First-principles data

PBE+D3(BJ) predicts that a nanosheet of HfS2 (bilayer, 180° twist, S on top of S) has an EA of 5.24 eV.
HSE predicts that a nanosheet of ZrNBr has an EA of 4.31 eV.
rev-vdW-DF2 predicts that a nanosheet of InGaSeTe (bilayer, 180° twist, Se on top of Te) (remark: doubtful: the differences between the cells may be largely numerical noise or rounding) has an EA of 4.75 eV.
rev-vdW-DF2 predicts that a nanosheet of GeBi2Te4 (two monolayers stacked with a 180° twist, tellurium above deeper-lying tellurium) (remark: doubtful) has an EA of 4.34 eV.
HSE06+D3(BJ) gives a nanosheet of SnS2 an EA of 4.91 eV.
PBE+D3(BJ) gives a nanosheet of In2TeSe (parallel-stacked bilayer with Se in the hollow position) (remark: doubtful) an EA of 4.25 eV.
r²SCAN gives a sheet of MoSe2 an EA of 3.86 eV.
DFT-LDA gives a sheet of GeSb2S4 (remark: doubtful) an EA of 5.96 eV.
r2SCAN+rVV10+SOC gives a sheet of WS2 (two layers, turned 180°, S over S) an EA of 4.00 eV.
PBE+D3(BJ) gives a sheet of Bi2Te2S (two layers, parallel, Te over S) an EA of 4.52 eV.
r2SCAN+rVV10 predicts that a nanosheet of PtSSe (bilayer, 180° twist, Se on top of Se) (remark: doubtful) has an EA of 5.33 eV.
BLYP gives a nanosheet of InS (bilayer, 180° twist, S on top of In) an EA of 4.51 eV.
r2SCAN+D3(BJ) gives a nanosheet of CaCl2 (parallel-stacked bilayer, Cl on top of Ca) an EA of 2.32 eV.
PBE+D3(BJ) predicts that a sheet of WSeTe (two layers, turned 180°, Se over a hollow) (remark: doubtful) has an EA of 3.16 eV.
DFT-LDA predicts that a nanosheet of ZrS2 (bilayer, 180° twist, S on top of S) has an EA of 5.75 eV.
r2SCAN+rVV10 predicts that a nanosheet of PbHgTe2 (bilayer, 180° twist, Te on top of Te) (remark: doubtful) has an EA of 4.71 eV.